transition-state theory on rev-vdW-DF2//r²SCAN+rVV10 gives the reaction Ru(PhEt)(Et-chd) → Ru(PhEt)* + Et-chd (Ru(PhEt)(Et-chd) = (1-ethyl-1,4-cyclohexadiene)(ethylbenzene)ruthenium) on unpassivated a-HfO2 slab without adsorbates (1.19 nm² cell, gas at 10 Pa) (remark: this method missed its lab check on sticking probabilities; a lower path may exist; crowded by its periodic images; one patch of a glass that a learned potential made) an Arrhenius activation energy of the surface reaction starting from the adsorbed state at 250 °C of 1.62 eV, a log10[k(250 °C)/s⁻¹] for the adsorbed precursor state reacting of -0.5, a log10(k_rev/s⁻¹) at 250 °C of 1.2 and a log10 of the reaction probability at 250 °C of -6.5.